Computed values

the gas-phase reaction Sc2Cl6 → 2 ScCl3 by optB88-vdW//PBE0-D3(BJ) (remark: not checked against measurements) -> dissociation enthalpy ΔH_diss at 298 K 193.1 kJ mol⁻¹
gas-phase ion-pair formation e⁻ + SiPh(OMe) → Si(OMe)⁺ + Ph⁻ + e⁻ by ωB97M-V//ωB97X-D3(BJ) (remark: not checked against measurements) -> thermochemical reaction threshold ΔE(0 K) 8.65 eV
Al(CH2CHCH2)I2/CoAl(110) with mixed Al/Co termination by rev-vdW-DF2 (remark: this method missed its lab check; an adsorbate has partly split; close to its periodic image, so may depend on the cell's size; some starts fell apart, so it may be short-lived) -> adsorption energy E_ads (negative = bound) -3.63 eV, E_f (vs. Al(s), CH4(g), HI(g), H2(g)) -2.17 eV
baddeleyite-type HfO2, N_O, charge 0, spin 1/2, on the O site with 3 Hf at a mean 2.08 Å, about C1 symmetry, nucleus: O with 4 Hf at 2.14 to 2.26 Å, 2.95 Å from the atom with the most spin by r2SCAN on HSE06 geometries (remark: this charge is never the stable one) -> quadrupolar coupling constant χ of oxygen-17 -0.70 MHz, spin-up minus spin-down electron count in the atom's Voronoi cell 0.017 electrons
rutile SnO2, Ta_Sn, using elemental reference phases for the atomic chemical potentials by rev-vdW-DF2 with HSE06 band edges (remark: not checked against measurements) -> defect formation energy with EF halfway between the VBM and CBM -5.19 eV, thermodynamically stable charge state at EF = E_VBM + Eg/2 1 e
diamond cubic Si (space group Fd-3m), (Sb_Si–C_i) defect complex, charge 0, spin 1/2, about Cs symmetry, nucleus: Si with 1 C at 1.80 Å and 3 Si at 2.33 to 2.41 Å, 3.08 Å from the atom with the most spin by PBEsol on HSE06 geometries (remark: the isotropic part lacks core polarization) -> ²⁹Si Fermi contact term -54.8 MHz, b(²⁹Si) (A∥ = a + 2b) -1.19 MHz
GaInZnO4 (space group R3m), H_i, using elemental reference phases for the atomic chemical potentials by rev-vdW-DF2 with HSE06 band edges (remark: a lower state may be missing; not checked against measurements) -> defect formation energy with EF halfway between the VBM and CBM -0.73 eV, thermodynamically stable charge state at EF = E_VBM + Eg/2 1 e
monoclinic ZrO2 (space group P21/c), Al on Zr's site next to F on O's site, charge 0, on the O site with 3 Zr at 2.05 to 2.16 Å, atom: Al with 5 O at 1.84 to 2.00 Å and 1 F at 2.36 Å, part of the defect by r2SCAN ΔSCF (remark: such values missed their lab check, which had only other elements) -> Al 2p BE shift referenced to the aluminum-on-zirconium defect with charge -1 0.27 eV, initial-state component of the Al 2p XPS chemical shift, referenced to aluminum substituting for zirconium in the -1 charge state 0.21 eV, final-state component of the Al 2p CLS (vs. Al_Zr with q = -1) 0.06 eV